Computed values

| Crystal | Space group | Method | Remark | Formation energy per atom [eV/atom] |
|---|---|---|---|---|
| tetragonal MnAlSn | I4mm, tetragonal | r2SCAN meta-GGA | doubtful: the cells may be in different spin or electronic states, so their differences needn't come from the stated change | 0.21 |
| tetragonal TaZnGa2 | P4/mmm, tetragonal | RPA@r²SCAN | - | -0.10 |